DFT results

Crystal; Symmetry; System; Theory; Remark; Substitutional energy [eV]
BaCaNi2Si2; P4mm, #99; potassium incorporated on the barium sublattice (K_Ba), 1 out of 4; MACE-MPA-0 (machine-learned potential); doubtful: it relaxed to a cell whose proportions differ from the given one's by over 8%; 0.99
Ga5As4Sb; I-4, #82; lead incorporated on the gallium sublattice (Pb_Ga) (next to 4 As), 1 out of 20; PBEsol; doubtful; 1.41
Al4Zr2C5; R-3m; La substituting for Zr, 1 in 8; r²SCAN+SOC; -; 3.87
Y5Co2Pt; Fmmm, #69; nickel incorporated on the cobalt sublattice (Ni_Co), 1 out of 8; MACE-MPA-0 (machine-learned potential); -; -0.29
Sc3C2Sb; P63/mmc; W substituting for Sc (3-fold site), 1 in 18; optB88-vdW; doubtful: it includes the strain energy of another functional's geometry; -0.12
Ba4N2FBr; R-3m, #166; sulfur incorporated on the nitrogen sublattice (S_N), 1 out of 8; vdW-DF2; doubtful: it includes the strain energy of another functional's geometry; -2.14
Ca3Ga5; P21/m, #11; silicon incorporated on the gallium sublattice (Si_Ga) (site 1 of 3), 1 out of 20; PET-OMAD-S (machine-learned potential); -; -0.06
Hg6SSe5; C2; Sb substituting for Se (site 2 of 3), 1 in 15; r²SCAN+rVV10; doubtful: it includes the strain energy of another functional's geometry; 1.32
WMoS2Se2; P-6m2, #187; vanadium incorporated on the tungsten sublattice (next to 6 S), 1 out of 6; r²SCAN; doubtful: it includes the strain energy of another functional's geometry; -0.35
Ta3MoAs4P4; Cm, #8; tungsten incorporated on the tantalum sublattice (W_Ta) (next to 5 As, 3 P and 3 Ta), 1 out of 9; PBEsol; -; 1.07
zircon-type BiVO4; -; sulfur incorporated on the oxygen sublattice (S_O), 1 out of 24; PBEsol; -; 3.18
In4Ga3Sb7; R3; Te substituting for Sb (site 2 of 3), 1 in 14; PET-MAD-S 1.6 (machine-learned potential); -; -0.21
Ta3Al2C; P4132, #213; nickel incorporated on the aluminum sublattice (Ni_Al), 1 out of 16; PET-OMat-S (machine-learned potential); -; -0.29
Cd6ZnS2Se5; R3m; In substituting for Cd (site 1 of 6), 1 in 24; r²SCAN+D3(BJ)-ATM; -; 0.87
CoAuSn6; R-3; Pt substituting for Au, 1 in 4; r²SCAN+SOC; doubtful: it includes the strain energy of another functional's geometry; -0.44
MoN; Pm-3m; O substituting for N, 1 in 12; PBEsol; -; -2.45